Simulation summary

Crystal	Case	Functional	Remark	Result
amorphous In-Ga-Zn oxide (In:Ga:Zn = 2:3:1)	O atom (bonded to 1 In, 2 Ga and 1 Zn; 3.39 Å from the defect) at an O vacancy holding one H (charge +1; as H on metal; the missing O was bonded to 1 In, 1 Ga and 1 Zn; nearest metals In at 1.7 Å, Zn at 2.1 Å, Ga at 2.4 Å, In at 3.2 Å and In at 3.4 Å)	HSE06 on r2SCAN geometries	such values missed their lab check; a learned potential made the glass; includes a lasting rearrangement of the glass	¹⁷O quadrupole coupling constant (C_Q) 3.29 MHz
amorphous In-Ga-Zn-O (In:Ga:Zn = 3:2:1)	In atom (bonded to 6 O at 2.09 to 2.56 Å), defect-free, quenched sample 5	DFT-r2SCAN	such values missed their lab check, which had only other elements; a learned potential made the glass	¹¹⁵In C_Q -213 MHz; EFG asymmetry parameter η 0.72